Ba4OBr6 (P63mc) by r2SCAN+rVV10 and r2SCAN → strongest IR peak position 315 cm⁻¹, intensity of the strongest IR band 902 km/mol, total IR intensity 2217 km/mol, highest LO frequency of the IR-active modes 347 cm⁻¹